YNbO4 (P2/c), N substituting for O (4-fold site), 12.5% N by r²SCAN → M_tot per cell 1 μ_B, largest single-site spin moment (m_max) 0.525 μ_B
C, N_C defect in a sheet, site fraction 1/32 by PBEsol (remark: doubtful) → M_tot per cell 0.500 μ_B
GeSi3 (P3m1), As substituting for Ge (next to 1 Ge and 3 Si), 1 in 9 by PBE (remark: doubtful) → M_tot per cell 0.307 μ_B, largest single-site spin moment (m_max) 0.014 μ_B
hexagonal Li3P (P6_3/mmc), Cd_Li defect (9-fold site), (0001)-oriented, in-plane biaxial strain of +2%, 1 of 54 sites doped by WC (remark: doubtful) → M_tot per cell 0.000 μ_B, largest single-site spin moment (m_max) 0.000 μ_B
SiGe5N8 (Pm), neutral N vacancy (site 4 of 8), 28-atom cell by PBE+D3(BJ) (remark: doubtful) → M_tot per cell 0.270 μ_B, largest single-site spin moment (m_max) 0.093 μ_B
PAsO4 (Pnma), Ge_P defect, site fraction 1/8 by PBEsol+U → M_tot per cell 1 μ_B, largest single-site spin moment (m_max) 0.662 μ_B
MgCaZnO3 (P3m1), neutral Vac_Zn defect, 24-atom supercell by PW91 → M_tot per cell 2 μ_B, largest single-site spin moment (m_max) 0.486 μ_B
Fe6PtPd (P4/mmm), Pb substituting for Pt, 1 in 4 by PBE (remark: doubtful) → M_tot per cell 65.72 μ_B